Simulation summary

Q: What does HSE give for amorphous In-Hf-O (In:Hf = 5:1) (remark: a learned potential made the glass; not checked against measurements; this method's gaps are too narrow, to judge by measurements on In-Ga-Zn oxides; larger cells give narrower gaps)?
A: The calculated band gap counting localized tail states as band states is 2.52 eV.

Task: estimate the DD-PBE0 on r2SCAN+rVV10 cells result for amorphous GeSe (remark: a learned potential made the glass).
Answer: calculated E_LUMO − E_HOMO, including tail states 1.30 eV

Task: estimate the HSE06 on r2SCAN+rVV10 cells result for amorphous Ge2As3Se5 (remark: a learned potential made the glass).
Answer: calculated E_LUMO − E_HOMO, including tail states 1.78 eV

Q: What does DD-PBE0 give for amorphous In-Ga-Sn-Zn oxide (In:Ga:Sn:Zn = 2:1:1:2) (remark: a learned potential made the glass; not checked against measurements; larger cells give narrower gaps)?
A: The calculated band gap counting localized tail states as band states is 3.05 eV.

Q: What does DD-PBE0 give for amorphous In-Sn oxide (In:Sn = 1:1) (remark: a learned potential made the glass; not checked against measurements; larger cells give narrower gaps)?
A: The calculated band gap counting localized tail states as band states is 2.75 eV.

Q: What does TASK give for 3:1:2 amorphous In-Hf-Zn oxide (In:Hf:Zn atomic ratio) (remark: a learned potential made the glass; not checked against measurements; this method's gaps are too narrow, to judge by measurements on In-Ga-Zn oxides; larger cells give narrower gaps)?
A: The calculated band gap counting localized tail states as band states is 2.36 eV.

Task: estimate the DD-PBE0 result for amorphous InGaZnO4 (remark: a learned potential made the glass; larger cells give narrower gaps).
Answer: calculated band gap counting localized tail states as band states 3.43 eV

Q: What does G₀W₀@r2SCAN give for amorphous In-Ga-O (In:Ga = 2:1) (remark: a learned potential made the glass; larger cells give narrower gaps)?
A: The calculated band gap counting localized tail states as band states is 2.74 eV.

Q: What does DD-PBE0 give for amorphous Sn-Zn-O (Sn:Zn = 1:1) (remark: a learned potential made the glass; not checked against measurements; larger cells give narrower gaps)?
A: The calculated band gap counting localized tail states as band states is 3.14 eV.

Q: What does DD-PBE0 give for 4:1:1 amorphous In-Ga-Sn oxide (In:Ga:Sn atomic ratio) (remark: a learned potential made the glass; not checked against measurements; larger cells give narrower gaps)?
A: The calculated band gap counting localized tail states as band states is 2.90 eV.

Task: estimate the HSE06 on r2SCAN+rVV10 cells result for amorphous La2Si2O7 (remark: a learned potential made the glass).
Answer: calculated E_LUMO − E_HOMO, including tail states 6.01 eV

Q: What does DD-RSH-CAM (Thomas-Fermi range) give for amorphous In-Si-Zn oxide (In:Si:Zn = 3:1:2) (remark: a learned potential made the glass; not checked against measurements; this method's gaps are too wide, to judge by measurements on In-Ga-Zn oxides; larger cells give narrower gaps)?
A: The calculated band gap counting localized tail states as band states is 4.30 eV.

Task: estimate the DD-PBE0 result for amorphous In-Zn-O (In:Zn = 1:1) (remark: a learned potential made the glass; larger cells give narrower gaps).
Answer: calculated band gap counting localized tail states as band states 2.64 eV

Task: estimate the DD-RSH-CAM (Thomas-Fermi range) result for 2:1:2 amorphous In-Ga-Zn oxide (In:Ga:Zn atomic ratio) (remark: a learned potential made the glass; this method's gaps are too wide, to judge by measurements; larger cells give narrower gaps).
Answer: calculated band gap counting localized tail states as band states 3.98 eV

Q: What does DD-PBE0 on r2SCAN+rVV10 cells give for amorphous sp²-bonded BN (remark: the glass is a bond-switching model)?
A: The calculated E_LUMO − E_HOMO, including tail states is 4.33 eV.